Simulation summary

ordered PbSe0.2Te0.8 [C2/m] | DFT (PBE) | unit-cell parameter a 15.23 Å | cell length b 4.593 Å | unit-cell parameter c 11.25 Å | ρ 7.877 g cm⁻³ | mean nearest-neighbour (NN) spacing 3.205 Å | conventional unit-cell parameter β 119.5 degrees